{"formula": "gas-phase reaction SiH2I2 → SiI2 + H2", "xc": "ωB97M(2)//PBE0-D3(BJ)", "remark": "not checked against measurements", "reaction enthalpy at 298 K [kJ/mol]": 138.4}
{"formula": "Se-site P in free-standing 1T-SnSe₂ single layer", "xc": "dielectric-dependent range-separated hybrid r²SCAN", "remark": "one charge is never the lowest in HSE06 (negative U); such values missed their lab check", "transition level above valence band (0/-1) [eV]": 1.27, "transition level below conduction band (0/-1) [eV]": 1.10, "transition level relative to the vacuum level (0/-1) [eV]": -5.78}